We ran rev-vdW-DF2 on HI adsorbed on Co/Si-terminated CoSi2(110) (remark: some starts fell apart, so it may be short-lived) and found that its shortest bond from adsorbate I to surface Co is 2.65 Å and its I-H bond length within the adsorbate is 1.65 Å.
We ran ωB97X-D3(BJ) on gaseous SnMe3(NH2)⁺ (doublet, cation of: amidotrimethyltin) and found that its zero-point energy is 3.605 eV.
We ran r2SCAN-D4//ωB97X-D3(BJ) on gaseous Co(CO)3 (name: tricarbonylcobalt) and found that its vertical ionization energy is 8.31 eV and its adiabatic ionization energy is 7.81 eV.
When a Zn atom (bonded to 4 O; 2.68 Å from the defect) at an O vacancy holding two H (charge +2; as one H on metal and a hydroxyl; the missing O was bonded to 2 Ga and 1 Zn; nearest metals Ga at 1.7 Å, Ga at 2.1 Å, Zn at 2.2 Å, Zn at 3.3 Å and Zn at 3.5 Å) in amorphous Ga-Zn oxide (Ga:Zn = 1:1) is calculated with r2SCAN (remark: such values missed their lab check; a learned potential made the glass), the quadrupole coupling C_Q of ⁶⁷Zn is -23.6 MHz and the field-gradient asymmetry η is 0.26.
When C incorporated on the O sublattice in alpha-Al2O3 (charge 0, spin 1, about C2 symmetry, nucleus: Al with 5 O at 1.83 to 2.06 Å and 1 C at 2.09 Å, 2.09 Å from the atom with the most spin, mean of 2 alike) is calculated with r2SCAN on HSE06 geometries (remark: the sign means little, as η is near 1), the quadrupole coupling eQVzz/h of ²⁷Al is -3.92 MHz.
When WF6 adsorbed on a free monolayer of MoS2, with one top S in 16 missing (coverage 0.72 per nm², intact) is calculated with rev-vdW-DF2//r2SCAN+rVV10 (remark: not checked against measurements), the adsorption energy (negative if bound) is -0.27 eV.
We ran r2SCAN on C incorporated on the O sublattice adjacent to Ga incorporated on the Si sublattice in low quartz (SiO2) (charge -1, C1 symmetry) and found that its bond length C-Si (at the defect) is 1.778 Å and its net spin moment is 2 μB.
When the gas-phase silylation WF6 + SiH2Cl2 → W(SiHCl2)F5 + HF is calculated with r2SCAN-D4//ωB97X-D3(BJ) (remark: not checked against measurements), the activation enthalpy at 298 K (from separated reactants, singlet path) is 202.7 kJ/mol.
When SiH3(NiPr2) on fluorinated monoclinic ZrO2(-111) with 18.0 F/nm² (coverage 0.75 per nm², intact) is calculated with RPBE-D3//r2SCAN+rVV10 (remark: not checked against measurements; the surface is metastable, as it has a lower form; a bond of the surface opens), the adsorption energy (negative if bound) is -0.75 eV.
We ran ωB97X-D3(BJ) on gaseous Zr(NHMe)(OMe)3 (name: trimethoxo(methylamido)zirconium) and found that its Zr-N distance is 2.045 Å, its Zr-O distance (center to ligand) is 1.930 Å, its smallest N-Zr-O angle is 107 degrees, its largest N-Zr-O angle is 109 degrees, its smallest O-Zr-O angle is 108 degrees and its largest O-Zr-O angle is 113 degrees.
When the gas-phase dissociation i-C3F7OCH3⁻ (in loosely held pieces) → CH3OCFCF3⁻ + CF3 (parent molecule: heptafluoroisopropyl methyl ether) is calculated with ωB97M-V//ωB97X-D3(BJ) (remark: not checked against measurements), the dissociation energy at 0 K is 2.97 eV.
When an unsupported (011) nanosheet comprising 4 cationic layers of m-Hf0.5Zr0.5O2 (P21/c) (Hf and Zr in alternate planes, bare) is calculated with HSE06 on r2SCAN+rVV10 geometries (remark: not checked against measurements), the surface energy (mean of both faces) is 1.47 J/m², the energy relative to the bulk monoclinic (P21/c) phase is 864.9 meV per cation and the magnitude of the difference between its faces' vacuum levels is 0.01 eV.
When cubic CaPb3 [Pm-3m, cubic] (r2SCAN structure) is calculated with r2SCAN + spin-orbit coupling + Boltzmann transport with a constant mean free path (remark: the same calculation in r2SCAN missed its lab check; the lattice has imaginary phonons at 295 K in one or more functionals), the ordinary weak-field Hall coefficient at 295 K (negative if electron-like) is -13.4 ×10⁻¹⁰ m³/C.
When substitutional Ti on the Mo site next to Se vacancy in freestanding 2H-MoSe2 monolayer is calculated with r2SCAN+rVV10 (remark: a lower bound, as the guest's own compounds aren't counted; not checked against measurements), the formation energy when neutral (Mo-rich, with Ti from hcp Ti) is 1.07 eV and the formation energy when neutral (Se-rich, with Ti from hcp Ti) is 0.05 eV.
When La/F co-substituted polar orthorhombic Hf0.5Zr0.5O2, La at 12.5% of the cation sublattice and F at 6.25% of the anion sublattice (stress-free, one quasi-random Hf14Zr14La4O60F4 cell, lowest unconstrained path found for polarization reversal in 32 formula units) is calculated with LDA (remark: not checked against measurements), the switching barrier is 36.1 meV per formula unit.
We ran HSE06 at r2SCAN's lattice on a vacancy of Hf next to interstitial H in HfSiO4 [I41/amd] (charge -3, C1 symmetry) and found that its bond length H-O (at the defect) is 0.972 Å and its distance H···O (to the nearest acceptor that the defect's H faces) is 2.181 Å.
We ran a collision-limit estimate on ωB97M(2)//PBE0-D3(BJ) on the gas-phase reaction Zr(OMe)4 → Zr(OMe)3 + OMe (remark: not checked against measurements) and found that its log10 of an upper bound on the high-pressure rate constant in s⁻¹ (200 °C) is -31.6, its log10 of an upper bound on the high-pressure rate constant in s⁻¹ (300 °C) is -22.5 and its log10 of an upper bound on the high-pressure rate constant in s⁻¹ (400 °C) is -16.1.
When Sn incorporated on the Ba sublattice in tetragonal BaTiO3 is calculated with G0W0@r2SCAN + r2SCAN relaxation energies (remark: the perfect host is probably unstable at 0 K; a charge may not be stable; the host's gap is unsure; not converged with the cell's size; not checked against measurements), the transition level above valence band (+2/+1) is 1.31 eV and the transition level above valence band (+1/0) is 1.33 eV.
When a Si dangling bond (backed by two Si and one Ge) near the interface of nitrided SiO2 on Si0.75Ge0.25(110) strained to Si (1.0 Å into the Si0.75Ge0.25 from interface 2) is calculated with HSE06 (remark: one site in one model; this method failed its lab check on Si and SiC), the transition level above valence band of Si0.75Ge0.25 (0/-1) is 0.65 eV, the transition level below conduction band of Si0.75Ge0.25 (0/-1) is 0.25 eV, the transition level above valence band of amorphous SiO2 (0/-1) is 4.55 eV and the transition level below conduction band of amorphous SiO2 (0/-1) is 2.92 eV.
When monoclinic (P21/c) HfO2 with In on 6.25% of the cation sites and Ta on 6.25% of the cation sites (stress-free, one quasi-random Hf28In2Ta2O64 cell) is calculated with LDA (remark: not checked against measurements), the computed band gap (counting any defect levels) is 3.58 eV.
When the Mo_Al-O_i pair in cubic Al [Fm-3m, cubic] (108-site supercell) is calculated with r2SCAN, the Mo-O distance (in the most stable configuration found) is 4.31 Å.
When the initial uptake of tricarbonyl(trimethylenemethane)ruthenium after the inhibitor N,N-dimethylaniline (100 Pa; a layer with a one-molecule gap in each cell wherever it stays) on clean Ru(0001) vs. methylated amorphous SiO2 as a proxy for SiOCH, with Si-CH3 and OH densities of 2.8 and 1.4 nm⁻² (precursor at 10 Pa) is calculated with transition-state theory on rev-vdW-DF2//r2SCAN+rVV10 (no better than guessing on published processes) (remark: this method missed its lab check on sticking probabilities; first steps on ideal surfaces, not a film's selectivity; one patch of a glass that a learned potential made; the limits are for a further step that takes 1 s or no time; the slab may have a lower form; this approach missed its lab check on selectivity; uptake on Ru(0001) may be too high; uptake on SiOCH may be too low), the lower limit of log10 of the uptake rate on Ru(0001) over that on SiOCH (250 °C) is 9.9, the lower limit of log10 of the uptake rate on Ru(0001) over that on SiOCH (350 °C) is 9.0, the upper limit of log10 of the uptake rate on Ru(0001) over that on SiOCH (250 °C) is 12.3 and the upper limit of log10 of the uptake rate on Ru(0001) over that on SiOCH (350 °C) is 13.1.
We ran r2SCAN on layered hexagonal (held flat) AlN with In on 16.7% of the cation sites (clamped to the wurtzite phase's (0001) plane at -1% biaxial strain, one quasi-random Al40In8N48 cell) (remark: not checked against measurements) and found that its energy relative to the wurtzite film is 582.8 meV per formula unit.
We ran PBEsol on a single gold adatom on the clean (100) surface of silicon with a p(2×2) buckled-dimer reconstruction (unreacted with the surface) (remark: the same calculation in r2SCAN+rVV10 missed its lab check; may include a change of the surface itself) and found that its binding energy against the free atom (positive if bound) is 3.59 eV.